DFT results

Ni1 O4 V1 (No. 74), tin substituting for vanadium, 1 in 6 by optB88-vdW (remark: doubtful: the moment doesn't fit the electron count, so bands are partly filled on this k-mesh) -> net spin moment of the cell 4.159 μB, largest spin moment on one atom 0.657 μB